Calculated properties

| crystal | space group | method | result |
|---|---|---|---|
| cubic sodium thiophosphate | - | r2SCAN+rVV10 | hole mass in the heaviest direction 1.29 mₑ; holes' distance to the next band at their edge 0.00 eV; least vertical distance from the electrons' band to the next, near its edge 1.94 eV; holes' least distance to the next band, among the states near their edge 0.00 eV |
| Ba2PbThO6 | No. 148 | r2SCAN | hole mass in the heaviest direction 1.18 mₑ; holes' distance to the next band at their edge 0.00 eV; electrons' least distance to the next band, among the states near their edge 2.74 eV; holes' least distance to the next band, among the states near their edge 0.00 eV; distance from the electrons' edge to the other spin's 0.00 eV; distance from the holes' edge to the other spin's 0.00 eV |
| Ga3AsP2 | No. 156 | r2SCAN | hole mass in the heaviest direction 1.213 mₑ; holes' distance to the next band at their edge 0.00 eV; complexity factor of the electrons 5.4 |
| Li5CdO3 | No. 10 | a calculation of effective masses (r2SCAN on HSE06's structure, without spin-orbit coupling) | hole mass in the heaviest direction 31.73 mₑ; holes' distance to the next band at their edge 2.36 eV; electrons' least distance to the next band, among the states near their edge 1.27 eV; holes' least distance to the next band, among the states near their edge 2.26 eV; distance from the electrons' edge to the other spin's 0.00 eV; distance from the holes' edge to the other spin's 0.00 eV |